First-principles data

crystal	space group	case	functional	remark	result
CdHf3N4	Pm-3m	-	rSCAN	-	density of states within about 0.2 eV of the Fermi energy 0.155 states/eV per atom
ZrMoS$_4$	Pm, No. 6	-	LAK	-	density of states within about 0.2 eV of the Fermi energy 0.561 states/eV per atom
TiAuIn	F$\bar{4}$3m, No. 216	-	WC	without LO-TO splitting	highest phonon wavenumber at q = 0 (without LO–TO splitting) 202 1/cm
TlHgRhI$_6$	P312, No. 149	-	PBEsol	doubtful	mean clamped-ion dielectric constant 8.066; n$_{avg}$ (long-wavelength limit, mean over directions) 2.840
YGaO2Te	P4mm	-	PBEsol	without LO-TO splitting	highest phonon wavenumber at q = 0 (without LO–TO splitting) 495 1/cm
KNaIn2IBr3	Pm	-	r²SCAN	-	harmonic mean of the directional hole effective masses 0.972 m₀; highest zone-center phonon frequency of the computed cell 144.8 1/cm; KNaIn$_2$I$_4$–KNaIn$_2$Br$_4$ mixing energy (P2/m endmembers as reference) 0.935 meV atom⁻¹
AlB2-type TiB$_2$	-	+2.4% biaxial strain in the (10-10) plane	AM05	-	lowest zone-center optical phonon frequency (negative if imaginary) 483.6 1/cm
Ba$_2$BiNbO$_6$	C2/m, No. 12	-0.8% uniaxial strain along [001]	PBEsol	-	mean atomic volume 15 Å^3/atom
Y$_3$Co$_2$Zn	P4/mmm, No. 123	-	r²SCAN	-	cell parameter a 3.425 angstrom; length of lattice vector c 10.57 angstrom; theoretical density 6.026 g/cc; mean nearest-neighbor separation 2.949 angstrom
GaSBr	Pmn21	-	HSE06+D3	-	calculated minimum direct band gap 3.432 eV
Cu$_2$GaBS$_4$	I$\bar{4}$2m, No. 121	-	N12-SX	-	calculated bandgap 1.9 eV
PdAgO$_2$	P6$_3$/mmc, No. 194	-	LDA	-	density of states within about 0.2 eV of the Fermi energy 0.700 states/eV per atom
NaInTe$_2$	P$\bar{4}$m2, No. 115	-	PBEsol+D3(BJ)	-	formation energy from the elements -0.4 eV atom⁻¹
TaTiW6	Cmmm	-	r²SCAN	-	ρ(300 K) 6 uOhm cm
Sc$_3$AlN$_4$	R$\bar{3}$m, No. 166	-	HSE06	-	calculated bandgap 1.2 eV
Cd$_3$STe$_2$	Imm2, No. 44	-	r²SCAN+rVV10	-	mean atomic volume 31 Å^3/atom